Relaxed structures from a DFT study of a free-standing (010) film of 6 cation layers cut from antipolar orthorhombic (Pbca) HfO2; indexed on a 10.0 × 5.2 × 5.0 Å cell, with 2 × (O replaced by 2 F) on each face per 50 Å² cell

They can include metastable forms, forms that only their symmetry keeps from distorting, and reference structures, such as a clean host or a free molecule. Many lattices were held, and may come from another functional. Learned potentials proposed many of the starting structures, and made any amorphous part.

A film (8 F, 24 Hf and 44 O atoms), relaxed in r2SCAN+rVV10:
76
Lattice="5.0416 0 0 0 9.9764 0 0 0 29.4" pbc="T T F"
F 4.977 0.286 7.016
F 0.074 4.625 7.018
F 2.583 5.274 7.016
F 2.444 9.613 7.019
O 2.274 2.529 7.373
O 0.244 7.517 7.373
Hf 3.63 3.757 8.095
Hf 3.929 8.745 8.096
Hf 1.331 1.119 8.31
Hf 1.186 6.107 8.31
O 4.61 2.146 8.862
O 2.95 7.133 8.862
O 2.493 4.709 9.538
O 4.996 4.808 9.465
O 0.024 9.698 9.538
O 2.563 9.797 9.465
O 1.964 2.131 10.103
O 0.554 7.119 10.103
Hf 3.802 1.149 10.595
Hf 3.757 6.137 10.595
Hf 1.198 3.823 10.97
Hf 1.319 8.811 10.97
O 4.389 2.905 11.453
O 3.17 7.893 11.453
O 0.049 0.237 12.016
O 2.468 5.225 12.016
O 2.57 0.254 12.165
O 4.989 5.242 12.165
O 1.856 2.908 12.742
O 0.661 7.897 12.742
Hf 3.738 3.846 13.216
Hf 3.821 8.834 13.216
Hf 1.252 1.155 13.581
Hf 1.266 6.143 13.581
O 4.397 2.1 14.046
O 3.163 7.088 14.046
O 5.034 4.764 14.649
O 2.525 9.752 14.65
O 2.514 4.764 14.751
O 0.004 9.752 14.751
O 1.876 2.1 15.355
O 0.642 7.088 15.354
Hf 3.773 1.155 15.82
Hf 3.787 6.143 15.82
Hf 1.217 3.846 16.184
Hf 1.301 8.834 16.184
O 4.377 2.909 16.658
O 3.182 7.897 16.658
O 0.05 0.254 17.236
O 2.468 5.242 17.236
O 2.57 0.237 17.384
O 4.989 5.225 17.384
O 1.868 2.905 17.948
O 0.649 7.893 17.947
Hf 3.719 3.823 18.43
Hf 3.84 8.812 18.43
Hf 1.281 1.149 18.805
Hf 1.237 6.137 18.805
O 4.485 2.131 19.298
O 3.074 7.119 19.297
O 5.014 4.71 19.863
O 2.475 4.809 19.935
O 2.545 9.698 19.863
O 0.043 9.797 19.935
O 2.089 2.146 20.539
O 0.429 7.134 20.539
Hf 3.852 1.119 21.09
Hf 3.707 6.107 21.09
Hf 1.109 3.757 21.305
Hf 1.408 8.745 21.305
O 4.794 2.529 22.027
O 2.765 7.518 22.027
F 2.456 0.286 22.384
F 2.595 4.626 22.382
F 0.062 5.275 22.384
F 4.965 9.614 22.382
